r2SCAN+SOC gives CN3Nb2Ta2 (No. 164) a computed band gap E_g of 0.00 eV.

r2SCAN+D3(BJ) gives the (101) surface of Mg5Y (P4/mmm) (13.3 Å film) a density of electronic states g(E) within roughly 0.2 eV on either side of the Fermi level of 0.682 states/eV per atom.